Computed values

According to PET-MAD-S 1.6 (machine-learned potential), tetragonal Ag1 Br4 Cu2 (P-42m, no. 111) has a V/N of 27.1 Å³/atom.